Compound  Symmetry  Case  Functional  Remark  Result
CoO3Pd  R3  ordered R3 structure with 62% unlike-atom pairs  DFT (PBEsol)  -  energy relative to the ordered R-3 structure 29.80 meV atom⁻¹
N3TiVZr  P-3m1  ordered P-3m1 structure with 33% unlike-atom pairs  optB86b-vdW  doubtful: it includes the strain energy of another functional's geometry  ΔHf -1.7 eV/atom